Computed values

Compound; Case; Functional; Remark; Result
gaseous InH(NMe3); name: hydrido(trimethylamine)indium; G0W0@ωB97X-D3(BJ)//ωB97X-D3(BJ); not checked against measurements; "binding energy of occupied level 8 (counted from the highest, with levels of like energy grouped) 16.9 eV; binding energy of occupied level 9 (counted from the highest, with levels of like energy grouped) 20.4 eV; binding energy of occupied level 10 (counted from the highest, with levels of like energy grouped) 23.1 eV; binding energy of occupied level 11 (counted from the highest, with levels of like energy grouped) 23.6 eV; binding energy of occupied level 12 (counted from the highest, with levels of like energy grouped) 29.3 eV"
gaseous SnMe(NMe2)3; name: tris(dimethylamido)(methyl)tin; G0W0@ωB97X-D3(BJ)//ωB97X-D3(BJ); not checked against measurements; "binding energy of occupied level 8 (counted from the highest, with levels of like energy grouped) 13.6 eV; binding energy of occupied level 9 (counted from the highest, with levels of like energy grouped) 14.3 eV; binding energy of occupied level 10 (counted from the highest, with levels of like energy grouped) 14.7 eV; binding energy of occupied level 11 (counted from the highest, with levels of like energy grouped) 14.7 eV; binding energy of occupied level 12 (counted from the highest, with levels of like energy grouped) 15.2 eV; binding energy of occupied level 13 (counted from the highest, with levels of like energy grouped) 15.6 eV"
gaseous CHCl2I; name: dichloroiodomethane; G0W0@ωB97X-D3(BJ)//ωB97X-D3(BJ); not checked against measurements; "binding energy of occupied level 8 (counted from the highest, with levels of like energy grouped) 20.5 eV; binding energy of occupied level 9 (counted from the highest, with levels of like energy grouped) 22.8 eV; binding energy of occupied level 10 (counted from the highest, with levels of like energy grouped) 25.7 eV; binding energy of occupied level 11 (counted from the highest, with levels of like energy grouped) 28.2 eV"
gaseous PH2(NHMe); name: (methylamino)phosphine; G0W0@ωB97X-D3(BJ)//ωB97X-D3(BJ); not checked against measurements; "binding energy of occupied level 8 (counted from the highest, with levels of like energy grouped) 20.1 eV; binding energy of occupied level 9 (counted from the highest, with levels of like energy grouped) 22.5 eV; binding energy of occupied level 10 (counted from the highest, with levels of like energy grouped) 28.0 eV"
gaseous AlMe2(NCO); name: (isocyanato)dimethylaluminium; G0W0@ωB97X-D3(BJ)//ωB97X-D3(BJ); not checked against measurements; "binding energy of occupied level 8 (counted from the highest, with levels of like energy grouped) 18.1 eV; binding energy of occupied level 9 (counted from the highest, with levels of like energy grouped) 22.3 eV; binding energy of occupied level 10 (counted from the highest, with levels of like energy grouped) 28.4 eV; binding energy of occupied level 11 (counted from the highest, with levels of like energy grouped) 33.5 eV"
gaseous Mg(NH2)(NEtMe); name: amido(ethylmethylamido)magnesium; G0W0@ωB97X-D3(BJ)//ωB97X-D3(BJ); not checked against measurements; "binding energy of occupied level 8 (counted from the highest, with levels of like energy grouped) 14.8 eV; binding energy of occupied level 9 (counted from the highest, with levels of like energy grouped) 15.1 eV; binding energy of occupied level 10 (counted from the highest, with levels of like energy grouped) 15.5 eV; binding energy of occupied level 11 (counted from the highest, with levels of like energy grouped) 15.8 eV; binding energy of occupied level 12 (counted from the highest, with levels of like energy grouped) 19.1 eV; binding energy of occupied level 13 (counted from the highest, with levels of like energy grouped) 21.2 eV"